{"formula": "Mg₈Ni₂Pd", "sg": "C2/m", "xc": "r2SCAN", "shear elastic modulus [GPa]": 16.5, "E-modulus [GPa]": 44.9, "lateral contraction ratio ν": 0.36, "mass density [g/cm^3]": 3.61, "bulk modulus under hydrostatic loading [GPa]": 46.7, "universal anisotropy factor AU": 46}
{"formula": "Hf₂PdP₂", "sg": "P6₃/mmc", "xc": "r2SCAN", "shear elastic modulus [GPa]": 61.1, "E-modulus [GPa]": 163, "lateral contraction ratio ν": 0.34, "mass density [g/cm^3]": 10.3, "bulk modulus under hydrostatic loading [GPa]": 164, "universal anisotropy factor AU": 0.66}
{"formula": "Sc₆RhIn₂", "sg": "P-62m", "xc": "r2SCAN", "shear elastic modulus [GPa]": 36.4, "E-modulus [GPa]": 93.8, "lateral contraction ratio ν": 0.29, "mass density [g/cm^3]": 4.91, "bulk modulus under hydrostatic loading [GPa]": 73.4, "universal anisotropy factor AU": 0.19}
{"formula": "AsP", "sg": "R-3m", "xc": "r2SCAN+rVV10", "shear elastic modulus [GPa]": 27.4, "E-modulus [GPa]": 66.9, "lateral contraction ratio ν": 0.22, "mass density [g/cm^3]": 4.31, "bulk modulus under hydrostatic loading [GPa]": 25.8, "universal anisotropy factor AU": 6.1}
{"formula": "Sr2ZnGa2", "sg": "C2/m", "xc": "r2SCAN", "shear elastic modulus [GPa]": 23.0, "E-modulus [GPa]": 57.2, "lateral contraction ratio ν": 0.25, "mass density [g/cm^3]": 4.81, "bulk modulus under hydrostatic loading [GPa]": 37.3, "universal anisotropy factor AU": 0.42}
{"formula": "V₅B₂P", "sg": "I4/mcm", "xc": "r2SCAN", "shear elastic modulus [GPa]": 205, "E-modulus [GPa]": 485, "lateral contraction ratio ν": 0.18, "mass density [g/cm^3]": 5.94, "bulk modulus under hydrostatic loading [GPa]": 254, "universal anisotropy factor AU": 0.03}
{"formula": "C₈H₇NO₄S", "sg": "P-1", "xc": "r2SCAN+rVV10", "shear elastic modulus [GPa]": 6.4, "E-modulus [GPa]": 16.8, "lateral contraction ratio ν": 0.32, "mass density [g/cm^3]": 1.72, "bulk modulus under hydrostatic loading [GPa]": 13.3, "universal anisotropy factor AU": 12}
{"formula": "LaYIrO₆", "sg": "P-31c", "xc": "r2SCAN", "shear elastic modulus [GPa]": 47.7, "E-modulus [GPa]": 127, "lateral contraction ratio ν": 0.33, "mass density [g/cm^3]": 6.46, "bulk modulus under hydrostatic loading [GPa]": 119, "universal anisotropy factor AU": 0.70}
{"formula": "Y₃CrC₃", "sg": "Cmcm", "xc": "r2SCAN", "shear elastic modulus [GPa]": 69.8, "E-modulus [GPa]": 177, "lateral contraction ratio ν": 0.26, "mass density [g/cm^3]": 5.18, "bulk modulus under hydrostatic loading [GPa]": 124, "universal anisotropy factor AU": 0.29}
{"formula": "2H-AuAlO₂", "sg": "P6₃/mmc", "xc": "r2SCAN", "shear elastic modulus [GPa]": 77.5, "E-modulus [GPa]": 205, "lateral contraction ratio ν": 0.32, "mass density [g/cm^3]": 9.55, "bulk modulus under hydrostatic loading [GPa]": 191, "universal anisotropy factor AU": 2.6}
{"formula": "C₁₀H₁₁NO₈Zn", "sg": "P2₁", "xc": "r2SCAN+rVV10", "shear elastic modulus [GPa]": 16.8, "E-modulus [GPa]": 42.8, "lateral contraction ratio ν": 0.28, "mass density [g/cm^3]": 2.12, "bulk modulus under hydrostatic loading [GPa]": 28.9, "universal anisotropy factor AU": 2.0}
{"formula": "V3W3Mo2", "sg": "Immm", "xc": "r2SCAN", "shear elastic modulus [GPa]": 94.9, "E-modulus [GPa]": 254, "lateral contraction ratio ν": 0.34, "mass density [g/cm^3]": 12.6, "bulk modulus under hydrostatic loading [GPa]": 263, "universal anisotropy factor AU": 0.44}
{"formula": "weberite-type Y₃TaO₇", "sg": "C222₁", "xc": "r2SCAN", "shear elastic modulus [GPa]": 87.1, "E-modulus [GPa]": 218, "lateral contraction ratio ν": 0.25, "mass density [g/cm^3]": 6.35, "bulk modulus under hydrostatic loading [GPa]": 141, "universal anisotropy factor AU": 0.36}
{"formula": "Mg₃Ni₆Si₂", "sg": "Im-3m", "xc": "r2SCAN", "shear elastic modulus [GPa]": 74.9, "E-modulus [GPa]": 184, "lateral contraction ratio ν": 0.23, "mass density [g/cm^3]": 5.45, "bulk modulus under hydrostatic loading [GPa]": 112, "universal anisotropy factor AU": 0.46}
{"formula": "LaAu2", "sg": "P6/mmm", "xc": "r2SCAN", "shear elastic modulus [GPa]": 16.3, "E-modulus [GPa]": 46.0, "lateral contraction ratio ν": 0.41, "mass density [g/cm^3]": 12.1, "bulk modulus under hydrostatic loading [GPa]": 75.5, "universal anisotropy factor AU": 1.7}
{"formula": "La₂MgMoO₆", "sg": "P-1", "xc": "r2SCAN+U", "shear elastic modulus [GPa]": 65.5, "E-modulus [GPa]": 172, "lateral contraction ratio ν": 0.31, "mass density [g/cm^3]": 6.47, "bulk modulus under hydrostatic loading [GPa]": 149, "universal anisotropy factor AU": 0.56}
{"formula": "Au₄Sn₃Bi", "sg": "Cmmm", "xc": "r2SCAN", "shear elastic modulus [GPa]": 13.7, "E-modulus [GPa]": 38.9, "lateral contraction ratio ν": 0.42, "mass density [g/cm^3]": 11.9, "bulk modulus under hydrostatic loading [GPa]": 80.9, "universal anisotropy factor AU": 32}
{"formula": "Ta₄Nb₃Au", "sg": "Pmmm", "xc": "r2SCAN", "shear elastic modulus [GPa]": 64.1, "E-modulus [GPa]": 174, "lateral contraction ratio ν": 0.35, "mass density [g/cm^3]": 14, "bulk modulus under hydrostatic loading [GPa]": 197, "universal anisotropy factor AU": 0.05}
{"formula": "ordered Mg₀.₅Zn₁.₅Rh", "sg": "P2₁/m", "xc": "r2SCAN", "shear elastic modulus [GPa]": 46.9, "E-modulus [GPa]": 126, "lateral contraction ratio ν": 0.35, "mass density [g/cm^3]": 8.39, "bulk modulus under hydrostatic loading [GPa]": 136, "universal anisotropy factor AU": 2.0}
{"formula": "ScNiBN", "sg": "P4/nmm", "xc": "r2SCAN", "shear elastic modulus [GPa]": 115, "E-modulus [GPa]": 293, "lateral contraction ratio ν": 0.27, "mass density [g/cm^3]": 5.32, "bulk modulus under hydrostatic loading [GPa]": 211, "universal anisotropy factor AU": 0.40}
{"formula": "Yb(H₂SO₄)₂(HSO₄)₂", "sg": "P-1", "xc": "r2SCAN+rVV10", "shear elastic modulus [GPa]": 9.7, "E-modulus [GPa]": 24.8, "lateral contraction ratio ν": 0.28, "mass density [g/cm^3]": 2.94, "bulk modulus under hydrostatic loading [GPa]": 15.5, "universal anisotropy factor AU": 3.8}
{"formula": "Pb₂PdBr₆", "sg": "P2₁/c", "xc": "r2SCAN+rVV10", "shear elastic modulus [GPa]": 11.0, "E-modulus [GPa]": 29.1, "lateral contraction ratio ν": 0.33, "mass density [g/cm^3]": 6.35, "bulk modulus under hydrostatic loading [GPa]": 27.4, "universal anisotropy factor AU": 1.6}
{"formula": "Sc₃CuGa₃Ge₂", "sg": "P-62m", "xc": "r2SCAN", "shear elastic modulus [GPa]": 50.9, "E-modulus [GPa]": 130, "lateral contraction ratio ν": 0.27, "mass density [g/cm^3]": 5.95, "bulk modulus under hydrostatic loading [GPa]": 96.0, "universal anisotropy factor AU": 0.27}
{"formula": "La₂PtGa₂", "sg": "C2/m", "xc": "r2SCAN", "shear elastic modulus [GPa]": 19.8, "E-modulus [GPa]": 53.9, "lateral contraction ratio ν": 0.36, "mass density [g/cm^3]": 8.10, "bulk modulus under hydrostatic loading [GPa]": 61.0, "universal anisotropy factor AU": 1.2}